DFT results

Compound & Space group & Theory & Remark & Result \\
\hline
NaCd2InS4 & I-42m & PET-MAD-S 1.6 (machine-learned potential) & - & Voigt–Reuss–Hill shear modulus 11.93 GPa; Young's modulus (Voigt–Reuss–Hill average) 33.07 GPa; elastic tensor component C$_{11}$ 61.61 GPa; elastic tensor component C$_{12}$ 43.76 GPa; elastic tensor component C$_{13}$ 44.84 GPa; elastic tensor component C$_{33}$ 50.58 GPa \\
FeMnV$_2$ & Fm-3m, No. 225 & PBEsol & without LO-TO splitting & highest optical phonon frequency at Γ 280 cm-1 \\
CsLiS & R-3m, No. 166 & PBEsol & - & conduction-band effective mass 0.41 mₑ \\
In$_2$Mg$_2$O$_5$ & R3m, No. 160 & MACE-MPA-0 (machine-learned potential) & - & elastic tensor component C$_{44}$ 47.74 GPa; Poisson's ratio (Voigt–Reuss–Hill average) 0.342; longitudinal sound speed in the polycrystalline material 6.027 km/s; polycrystalline transverse sound velocity 2.951 km/s; Debye temperature Θ$_D$ from the average sound velocity 415.5 K \\